B5AlN3Sb3 (Pm); DFT (PBE); density 4.420 g/cm³; mean distance to the nearest neighbour 1.795 Å; lattice constant a 6.911 Å; lattice constant b 2.873 Å; lattice constant c 9.652 Å; β of the conventional cell 106.8 °
AuCa2N (Fm-3m), at 2.5 GPa; HSE06@PBE; calculated band gap 0.9 eV
Be3HgS2Se2 (Pmm2), +2% biaxial strain in the (010) plane; PBEsol+D3(BJ); calculated smallest direct gap 1.447 eV
TaLi2O2 (C2/m); DFT (PBE) (remark: doubtful: it includes the strain energy of another functional's geometry); formation energy -1.7 eV per atom